Simulation summary

According to transition-state theory on rev-vdW-DF2//r²SCAN+rVV10, bis(cyclopentadienyl)dimethylhafnium adsorbed on a full inhibitor layer of butanethiol (bound by BuSH → C4H9S* + ½ H2; 6.1 per nm²) on clean (111) facet of Cu (A = 1.48 nm², P = 10 Pa) (remark: not checked against measurements; with estimated vibrations) has a log10 of the equilibrium fractional coverage of the molecular (non-dissociated) precursor state at 250 °C, ignoring its reactions of -10.8. At the transition-state theory on rev-vdW-DF2//r²SCAN+rVV10 level, MoCl5 adsorbed on a full inhibitor layer of butanethiol (bound by BuSH → C4H9S* + H*; 3.6 per nm²) on clean CoSi2(111) surface with Si-Co-Si trilayer termination (A = 1.10 nm², P = 10 Pa) (remark: not checked against measurements; each molecule is taken to wait as the bound ion; the adsorbed precursor is ionized, so this holds only at about one per cell; with estimated vibrations) shows a log10 of the equilibrium fractional coverage of the molecular (non-dissociated) precursor state at 400 °C, ignoring its reactions of -2.7. At the transition-state theory on r²SCAN+rVV10 level, H2O adsorbed on a full inhibitor layer of acetylacetone (enol) (bound by Hacac + OH* → C5H7O2* + H2O; 2.5 per nm²) on disordered RuO2 layer on Ru(0001), with 3.8 OH per nm² (a model of ruthenium's native oxide) (1.57 nm² cell, gas at 10 Pa) (remark: this method missed its lab check on layers' densities and losses; one patch of a glass that a learned potential made) shows a log10 of the equilibrium fractional coverage of the molecular (non-dissociated) precursor state at 250 °C, ignoring its reactions of -1.1. According to transition-state theory on optB88-vdW//r²SCAN+rVV10, TiI4 adsorbed on a full inhibitor layer of aniline (bound by aniline → C6H6N* + ½ H2; 1.9 per nm²) on clean (0001) facet of Ru (A = 1.57 nm², P = 10 Pa) (remark: not checked against measurements; with estimated vibrations) has a log10 of the equilibrium fractional coverage of the molecular (non-dissociated) precursor state at 400 °C, ignoring its reactions of 0.0. According to transition-state theory on optB88-vdW//r²SCAN+rVV10, tricarbonyl(trimethylenemethane)ruthenium adsorbed on a full inhibitor layer of acetone (bound by acetone → C3H5O* + ½ H2; 3.4 per nm²), less one molecule per cell, on bare TiN(100) (1.78 nm² cell, gas at 10 Pa) (remark: not checked against measurements; with estimated vibrations) has a log10 of the equilibrium fractional coverage of the molecular (non-dissociated) precursor state at 250 °C, ignoring its reactions of -6.3. At the transition-state theory on r²SCAN+rVV10 level, tris(cyclopentadienyl)lanthanum adsorbed on a full inhibitor layer of aniline (bound by aniline + OH* → C6H6N* + H2O; 4.2 per nm²) on amorphous HfO2 with 6.7 OH/nm² (A = 1.19 nm², P = 10 Pa) (remark: not checked against measurements; one patch of a glass that a learned potential made; with estimated vibrations) shows a log10 of the equilibrium fractional coverage of the molecular (non-dissociated) precursor state at 250 °C, ignoring its reactions of -5.4. According to transition-state theory on optB88-vdW//r²SCAN+rVV10, W(CO)6 adsorbed on a full inhibitor layer of butanethiol (bound by BuSH → C4H9S* + ½ H2; 6.1 per nm²), less one molecule per cell, on clean (110) facet of W (A = 1.48 nm², P = 10 Pa) (remark: not checked against measurements; the reference layer relaxed to a lower form; with estimated vibrations) has a log10 of the equilibrium fractional coverage of the molecular (non-dissociated) precursor state at 250 °C, ignoring its reactions of -6.5. According to transition-state theory on ωB97M-V//r²SCAN+rVV10, MoO2Cl2 adsorbed on (2×1)-reconstructed Si(100) with each dimer capped by one NH2 and one H (NH2 groups all on the same side of the row) (A = 1.18 nm², P = 10 Pa) (remark: not checked against measurements) has a log10 of the equilibrium fractional coverage of the molecular (non-dissociated) precursor state at 250 °C, ignoring its reactions of -3.5. At the transition-state theory on optB88-vdW//r²SCAN+rVV10 level, MoO2Cl2 adsorbed on a full inhibitor layer of (dimethylamino)trimethylsilane (bound by SiMe3(NMe2) → SiC5H14N* + ½ H2; 1.9 per nm²) on bare TaN(100) (cubic, distorted) (A = 1.54 nm², P = 10 Pa) (remark: not checked against measurements; its electronic state is in doubt; the ideal slab's distortion is peculiar to this cell; with estimated vibrations) shows a log10 of the equilibrium fractional coverage of the molecular (non-dissociated) precursor state at 400 °C, ignoring its reactions of 0.0. At the transition-state theory on rev-vdW-DF2//r²SCAN+rVV10 level, bis(cyclopentadienyl)dimethylhafnium adsorbed on clean (0001) facet of Co (A = 0.84 nm², P = 10 Pa) (remark: this method missed its lab check on desorption) shows a log10 of the equilibrium fractional coverage of the molecular (non-dissociated) precursor state at 250 °C, ignoring its reactions of -5.1. At the transition-state theory on optB88-vdW//r²SCAN+rVV10 level, MoO2Cl2 adsorbed on a full inhibitor layer of (dimethylamino)dimethyl(octyl)silane (bound by SiMe2(nOct)(NMe2) + H* → SiC10H23* + C2H7N; 2.7 per nm²) on amorphous Al2O3 with 7.2 OH/nm² (A = 1.11 nm², P = 10 Pa) (remark: not checked against measurements; one patch of a glass that a learned potential made; the slab has a lower form; with estimated vibrations) shows a log10 of the equilibrium fractional coverage of the molecular (non-dissociated) precursor state at 400 °C, ignoring its reactions of -7.2. According to transition-state theory on rev-vdW-DF2//r²SCAN+rVV10, bis(N,N'-diisopropylacetamidinato)manganese adsorbed on amorphous Si3N4 film surface with NH2 and NH site densities of 4.3 and 4.3 nm⁻², respectively (A = 2.33 nm², P = 10 Pa) (remark: not checked against measurements; one patch of a glass that a learned potential made; the adsorbed molecule has a nearly broken bond; the slab has a lower form) has a log10 of the equilibrium fractional coverage of the molecular (non-dissociated) precursor state at 250 °C, ignoring its reactions of -9.1. According to transition-state theory on rev-vdW-DF2//r²SCAN+rVV10, tetrakis(ethylmethylamido)hafnium adsorbed on clean TiC(100) surface (A = 1.21 nm², P = 10 Pa) (remark: not checked against measurements; crowded by its periodic images) has a log10 of the equilibrium fractional coverage of the molecular (non-dissociated) precursor state at 250 °C, ignoring its reactions of -1.3. At the transition-state theory on optB88-vdW//r²SCAN+rVV10 level, tricarbonyl(trimethylenemethane)ruthenium adsorbed on a full inhibitor layer of butanethiol (bound by BuSH + OH* → C4H9S* + H2O; 5.8 per nm²) on hydroxylated (0001) face of hexagonal La2O3 at an areal OH density of 10.0 nm⁻² (A = 1.20 nm², P = 10 Pa) (remark: not checked against measurements; the slab has a lower form; the surface has many forms, and lower ones may exist; with estimated vibrations) shows a log10 of the equilibrium fractional coverage of the molecular (non-dissociated) precursor state at 250 °C, ignoring its reactions of -9.9. At the transition-state theory on ωB97M-V//r²SCAN+rVV10 level, bis(1-dimethylamino-2-propoxo)nickel adsorbed on methylated amorphous SiO2 (a model of SiOCH), with 2.8 Si-CH3 and 1.4 OH per nm² (1.45 nm² cell, gas at 10 Pa) (remark: not checked against measurements; one patch of a glass that a learned potential made; the slab may have a lower form) shows a log10 of the equilibrium fractional coverage of the molecular (non-dissociated) precursor state at 250 °C, ignoring its reactions of -2.2. According to transition-state theory on r²SCAN+rVV10, H2 adsorbed on a full inhibitor layer of benzenethiol (bound by PhSH → C6H5S* + ½ H2; 2.0 per nm²) on bare Mo(110) (1.54 nm² cell, gas at 10 Pa) (remark: this method missed its lab check on layers' densities and losses; includes a rearrangement of the surface) has a log10 of the equilibrium fractional coverage of the molecular (non-dissociated) precursor state at 250 °C, ignoring its reactions of -7.7. At the transition-state theory on optB88-vdW//r²SCAN+rVV10 level, (benzene)(1,3-cyclohexadiene)ruthenium adsorbed on bare TiSi2 (C54) (001) (A = 1.57 nm², P = 10 Pa) (remark: not checked against measurements; the adsorbed molecule has a nearly broken bond; the slab has a lower form) shows a log10 of the equilibrium fractional coverage of the molecular (non-dissociated) precursor state at 250 °C, ignoring its reactions of 0.0. According to transition-state theory on optB88-vdW//r²SCAN+rVV10, GeCl4 adsorbed on Si0.5Ge0.5(100)-(2×1), with one Cl on each dimer atom (1.22 nm² cell, gas at 10 Pa) (remark: not checked against measurements; one random arrangement of the alloy) has a log10 of the equilibrium fractional coverage of the molecular (non-dissociated) precursor state at 250 °C, ignoring its reactions of -8.7. According to transition-state theory on r²SCAN+rVV10, tricarbonyl(trimethylenemethane)ruthenium adsorbed on a full inhibitor layer of (dimethylamino)trimethylsilane (bound by SiMe3(NMe2) + H* → SiC3H9* + C2H7N; 2.8 per nm²), less one molecule per cell, on wurtzite CoO(0001) with 5.7 bridging OH per nm² (a model of cobalt's native oxide) (1.40 nm² cell, gas at 10 Pa) (remark: not checked against measurements; with estimated vibrations) has a log10 of the equilibrium fractional coverage of the molecular (non-dissociated) precursor state at 250 °C, ignoring its reactions of -6.4. According to transition-state theory on optB88-vdW//r²SCAN+rVV10, MoCl5 adsorbed on bare β-Mo2N(001) (1.44 nm² cell, gas at 10 Pa) (remark: not checked against measurements; its electronic state is in doubt; r2SCAN+rVV10's magnetism here may be an artefact; the slab has a lower form) has a log10 of the equilibrium fractional coverage of the molecular (non-dissociated) precursor state at 250 °C, ignoring its reactions of 0.0. According to transition-state theory on rev-vdW-DF2//r²SCAN+rVV10, H2 adsorbed on AlN(0001), with NH2 on three in four of the top Al atoms and NH3 on the rest, carrying the product of N-H* + Ru(acac)3 → N-Ru(acac)2* + Hacac (A = 1.00 nm², P = 10 Pa) (remark: not checked against measurements; the polar slab has an unscreened field; the precursor's own reaction is doubtful) has a log10 of the equilibrium fractional coverage of the molecular (non-dissociated) precursor state at 250 °C, ignoring its reactions of -8.1. At the transition-state theory on r²SCAN+rVV10 level, tricarbonyl(trimethylenemethane)ruthenium adsorbed on a full inhibitor layer of butanethiol (bound by BuSH + OH* → C4H9S* + H2O; 4.1 per nm²), less one molecule per cell, on amorphous MoO3, OH coverage 4.1 nm⁻² (native MoOx model) (A = 1.46 nm², P = 10 Pa) (remark: not checked against measurements; one patch of a glass that a learned potential made; with estimated vibrations) shows a log10 of the equilibrium fractional coverage of the molecular (non-dissociated) precursor state at 250 °C, ignoring its reactions of -7.0. According to transition-state theory on HSE06-D3(BJ)//r²SCAN+rVV10, MoCl5 adsorbed on a full inhibitor layer of ethanol (bound by EtOH + OH* → C2H5O* + H2O; 4.5 per nm²) on hydroxylated m-ZrO2(-111) with 4.5 bridging OH/nm² (A = 1.33 nm², P = 10 Pa) (remark: not checked against measurements; with estimated vibrations) has a log10 of the equilibrium fractional coverage of the molecular (non-dissociated) precursor state at 400 °C, ignoring its reactions of -7.5.